compound; system; functional; remark; result
amorphous HfO2 slab terminated by 6.7 F per nm²; MoOCl4 adsorbed, lateral cell area: 1.19 nm²; transition-state theory on r2SCAN+rVV10; "not checked against measurements; one patch of a glass that a learned potential made; the slab has a lower form"; "Arrhenius activation energy of molecular desorption (250 °C) 1.56 eV; log10 of the prefactor of molecular desorption in s⁻¹ (250 °C) 17.7; log10 of the rate constant of molecular desorption in s⁻¹ (150 °C) -0.9; log10 of the rate constant of molecular desorption in s⁻¹ (250 °C) 2.7; log10 of the rate constant of molecular desorption in s⁻¹ (350 °C) 5.1; log10 of the rate constant of molecular desorption in s⁻¹ (450 °C) 6.8"
model native oxide of Mo: a-MoO3, 4.1 OH nm⁻²; reaction Hf(MeCp)2Me2 → HfC13H17* + CH3* (Hf(MeCp)2Me2 = dimethylbis(methylcyclopentadienyl)hafnium), 10 Pa gas pressure, 1.46 nm² cell; transition-state theory on rev-vdW-DF2//r2SCAN+rVV10; "this method missed its lab check on sticking probabilities; a higher saddle may lie on the way; a spin crossing wasn't calculated; its electronic state is in doubt; one patch of a glass that a learned potential made; the path was followed in a higher electronic state; the product isn't quite the equation's; with estimated vibrations"; "log10 of the net rate per site in s⁻¹, ignoring competing reactions (150 °C) -2.9; log10 of the net rate per site in s⁻¹, ignoring competing reactions (250 °C) -2.7; log10 of the net rate per site in s⁻¹, ignoring competing reactions (350 °C) -2.5; log10 of the net rate per site in s⁻¹, ignoring competing reactions (450 °C) -2.7"
OH-terminated hexagonal La2O3(0001) at a coverage of 10.0 OH nm⁻²; reaction O-H* + Hf(NMe2)4 → O-Hf(NMe2)3* + HNMe2 (Hf(NMe2)4 = tetrakis(dimethylamido)hafnium), lateral cell area: 1.20 nm²; rev-vdW-DF2//r2SCAN+rVV10; "r2SCAN+rVV10 missed its lab check on barriers; a lower path may exist; other bonds change too; the slab has a lower form; the surface has many forms, and lower ones may exist"; transition-state energy (relative to the separated reactants) -1.29 eV
clean W(110); "tetrakis(dimethylamido)zirconium adsorbed on a full inhibitor layer of butanethiol (bound by BuSH → C4H9S* + ½ H2; 6.1 per nm²), less one molecule per cell,, 10 Pa gas pressure, 1.48 nm² cell"; transition-state theory on optB88-vdW//r2SCAN+rVV10; "not checked against measurements; the reference layer relaxed to a lower form; with estimated vibrations"; log10 of the equilibrium fractional coverage by the intact molecule, ignoring reactions (250 °C) -7.3
bare Cu(100); reaction Ru(tmm)(CO)3 → Ru(tmm)(CO)2* + CO* (Ru(tmm)(CO)3 = tricarbonyl(trimethylenemethane)ruthenium), 1.01 nm² cell; r2SCAN+rVV10; -; "Bader charge of the reacting Cu atom at the transition state 0.16 e; Bader charge of the reacting Ru atom at the transition state 0.58 e; Bader charge of the reacting C atom at the transition state 0.80 e"
bare TiN(100) slab; "reaction [C5H4N]* + Mo(cht)(CO)3 → [C5H4N]Mo(cht)(CO)2* + CO (Mo(cht)(CO)3 = tricarbonyl(cycloheptatriene)molybdenum) at a full inhibitor layer of pyridine (bound by pyridine → C5H4N* + ½ H2; 4.5 per nm²), 10 Pa gas pressure, 1.78 nm² cell"; transition-state theory on r2SCAN+rVV10; "not checked against measurements; from a constrained structure, not a true saddle; its electronic state is in doubt; with estimated vibrations"; "log10 of the prefactor of the reaction from the adsorbed state in s⁻¹ (250 °C) 10.8; log10 of the rate constant of the reaction from the adsorbed state in s⁻¹ (250 °C) -42.8"
disordered RuO2 on Ru(0001) with an OH density of 3.8 nm⁻² (ruthenium native-oxide model); "bis(ethylcyclopentadienyl)ruthenium adsorbed on a full inhibitor layer of acetylacetone (enol) (bound by Hacac + OH* → C5H7O2* + H2O; 2.5 per nm²), less one molecule per cell,, lateral cell area: 1.57 nm²"; r2SCAN+rVV10; "not checked against measurements; one patch of a glass that a learned potential made"; molecular adsorption energy (negative if bound) -1.29 eV
amorphous SiO2 with 4.1 OH per nm²; "reaction [C8H17O3P]H* + MoCl5 → [C8H17O3P]MoCl4* + HCl at a full inhibitor layer of octylphosphonic acid (bound by OctPO3H2 + OH* → PC8H18O3* + H2O; 4.1 per nm²), 1.45 nm² cell, gas at 10 Pa"; transition-state theory on optB88-vdW//r2SCAN+rVV10; "not checked against measurements; a higher saddle may lie on the way; no saddle was found; one patch of a glass that a learned potential made; the products lie above the transition state; the slab has a lower form; with estimated vibrations"; log10 of the reaction probability per collision (400 °C) -10.3
a-Si3N4 with 4.3 NH2/nm² and 4.3 NH/nm²; reaction N-H* + Mn(EtCp)2 → N-Mn(EtCp)* + EtCpH (Mn(EtCp)2 = bis(ethylcyclopentadienyl)manganese), lateral cell area: 1.16 nm²; optB88-vdW//r2SCAN+rVV10; "not checked against measurements; its edge-sharing tetrahedra may be unusually reactive; one patch of a glass that a learned potential made; the gas's spin state is unsure; the slab has a lower form"; "reaction energy (from the separated reactants to the adsorbed products) -1.42 eV; reaction energy (from the separated reactants to the separated products) -0.48 eV"
clean Ru(0001); "tricarbonyl(trimethylenemethane)ruthenium adsorbed on a full inhibitor layer of benzoic acid (bound by PhCOOH → C7H5O2* + ½ H2; 1.9 per nm²), less one molecule per cell,, lateral cell area: 1.57 nm²"; r2SCAN+rVV10; not checked against measurements; molecular adsorption energy (negative if bound) -4.01 eV
Si0.5Ge0.5(100)-(2×1), with one H on each dimer atom; reaction MoCl5 → MoCl5* (in which the surface's Si-Ge bond parts), 1.22 nm² cell; optB88-vdW//r2SCAN+rVV10; "r2SCAN+rVV10 missed its lab check on barriers; a structure isn't fully relaxed; one random arrangement of the alloy; other bonds change too"; "activation barrier (from the adsorbed state) 0.95 eV; transition-state energy (relative to the separated reactants) -0.03 eV"
amorphous Al2O3 with 7.2 OH per nm²; "reaction O-H* + InCp → O-In* + CpH (InCp = (cyclopentadienyl)indium) at a full inhibitor layer of (dimethylamino)trimethylsilane (bound by SiMe3(NMe2) + H* → SiC3H9* + C2H7N; 2.7 per nm²), less one molecule per cell,, 1.11 nm² cell"; r2SCAN+rVV10; "one patch of a glass that a learned potential made; the slab has a lower form"; "reacting H-C distance at the transition state 1.39 Å; reacting In-O distance at the transition state 3.08 Å; reacting O-H distance at the transition state 1.31 Å; reacting In-C distance at the transition state (shortest of 5) 2.74 Å; reacting In-C distance at the transition state (longest of 5) 3.13 Å"
Si(110), with one H on each top Si atom; reaction Si-H* + Hf(MeCp)2Me(OMe) → Si-Hf(MeCp)2(OMe)* + CH4 (Hf(MeCp)2Me(OMe) = methoxo(methyl)bis(methylcyclopentadienyl)hafnium), 1.25 nm² cell, gas at 10 Pa; transition-state theory on HSE06-D3(BJ)//r2SCAN+rVV10; r2SCAN+rVV10 missed its lab check on sticking probabilities; "Arrhenius activation energy of the reaction from the adsorbed state (250 °C) 1.41 eV; log10 of the rate constant of the reaction from the adsorbed state in s⁻¹ (250 °C) -1.8; log10 of the reverse rate constant in s⁻¹ (250 °C) -3.9; log10 of the reaction probability per collision (250 °C) -13.9"
W native oxide, modeled as a-WO3 with 4.1 OH/nm²; "reaction C6H11O* + H2 → C6H12O + H* at a full inhibitor layer of 3-hexyne (bound by hexyne + H* → C6H11*; 2.7 per nm²), 10 Pa gas pressure, 1.46 nm² cell"; transition-state theory on optB88-vdW//r2SCAN+rVV10; "r2SCAN+rVV10 missed its lab check on layers' densities and losses; one patch of a glass that a learned potential made"; "Arrhenius activation energy of the reaction from the adsorbed state (250 °C) 2.35 eV; log10 of the rate constant of the reaction from the adsorbed state in s⁻¹ (250 °C) -11.5; log10 of the reverse rate constant in s⁻¹ (250 °C) 1.6; log10 of the rate constant of desorption of the gaseous product in s⁻¹ (250 °C) 12.0; log10 of the reaction probability per collision (250 °C) -25.0"